## CdScInO4 (Pnma)
an independent-particle absorption spectrum (r2SCAN, shifted to HSE06's gap) results
refractive index at 589 nm (for photon energies below the direct gap): 2.15
computed optical absorption edge minus bandgap: 0.59 eV
birefringence at 589 nm: 0.085
n at 589 nm: 2.15

## Sn23O44 (P2/m), gap: G0W0, wavelength: 589, thickness: 500
r2SCAN with independent particles and G0W0's gap, at 589 nm results
refractive index at 589 nm (for photon energies below the direct gap): 1.95
refractive-index anisotropy Δn at 589 nm (when below the direct energy gap): 0.134

## Li2Nb4O11 (R3c), gap: HSE06, wavelength: 589, thickness: 500
r2SCAN with independent particles and HSE06's gap, at 589 nm results
refractive index at 589 nm (for photon energies below the direct gap): 2.27
refractive-index anisotropy Δn at 589 nm (when below the direct energy gap): 0.059

## LiZnGeTaN4 (I-4), gap: HSE06, wavelength: 589, thickness: 500
r2SCAN with independent particles and HSE06's gap, at 589 nm results
refractive index at 589 nm (for photon energies below the direct gap): 2.41
refractive-index anisotropy Δn at 589 nm (when below the direct energy gap): 0.135

## AgScHfO4 (Pnma)
an independent-particle absorption spectrum (r2SCAN, shifted to HSE06's gap) results
refractive index at 589 nm (for photon energies below the direct gap): 2.14
computed optical absorption edge minus bandgap: 0.62 eV
birefringence at 589 nm: 0.063
n at 589 nm: 2.14

## MgWO4 (C2/m), gap: own, wavelength: 589, thickness: 500
r2SCAN with independent particles and r2SCANh's gap, at 589 nm results
refractive index at 589 nm (for photon energies below the direct gap): 2.08
refractive-index anisotropy Δn at 589 nm (when below the direct energy gap): 0.098

## YTa2O5N (Pc), gap: HSE06, wavelength: 589, thickness: 500
r2SCAN with independent particles and HSE06's gap, at 589 nm results
refractive index at 589 nm (for photon energies below the direct gap): 2.32
refractive-index anisotropy Δn at 589 nm (when below the direct energy gap): 0.012

## Ca9Hg11O20 (P-1), gap: HSE06, wavelength: 589, thickness: 500
r2SCAN with independent particles and HSE06's gap, at 589 nm results
refractive index at 589 nm (for photon energies below the direct gap): 1.85
refractive-index anisotropy Δn at 589 nm (when below the direct energy gap): 0.150

## Zn4Sn2SeS3Cl8 (P2/c), gap: HSE06, wavelength: 589, thickness: 500
r2SCAN with independent particles and HSE06's gap, at 589 nm results
refractive index at 589 nm (for photon energies below the direct gap): 2.04
refractive-index anisotropy Δn at 589 nm (when below the direct energy gap): 0.023

## CaTa2O6 (P-31m), gap: HSE06, wavelength: 589, thickness: 500
r2SCAN with independent particles and HSE06's gap, at 589 nm results
refractive index at 589 nm (for photon energies below the direct gap): 2.02
refractive-index anisotropy Δn at 589 nm (when below the direct energy gap): 0.146

## YAu8Sc7S16 (Pm), gap: HSE06, wavelength: 589, thickness: 500
r2SCAN with independent particles and HSE06's gap, at 589 nm results
refractive index at 589 nm (for photon energies below the direct gap): 3.05
refractive-index anisotropy Δn at 589 nm (when below the direct energy gap): 0.402

## LiPdCrO4 (P4_122), gap: HSE06, wavelength: 589, thickness: 200
r2SCAN+U with independent particles and HSE06's gap, at 589 nm results
refractive index at 589 nm (for photon energies below the direct gap): 2.57
refractive-index anisotropy Δn at 589 nm (when below the direct energy gap): 0.054